Calculated properties

| Formula | Space group | System | Method | Remark | Isotropic part of the ¹⁷O hyperfine tensor [MHz] | Uniaxial hyperfine constant b of the oxygen-17 nucleus (A∥ = a + 2b) [MHz] |
|---|---|---|---|---|---|---|
| ZrHfO4 | Pc | H–Ta defect pair (H_i–Ta_Hf), polar orthorhombic phase, Hf and Zr in alternate (001) planes, charge -1, spin 1/2, about C1 symmetry, nucleus: O with 1 Hf at 2.09 Å, 1 H at 2.10 Å, 2 Zr at 2.10 to 2.43 Å and 1 Ta at 2.20 Å, 2.2 Å from the atom with the most spin | r2SCAN on HSE06 geometries | in a test radical the isotropic part was over 25% off the all-electron value | -3.89 | -4.00 |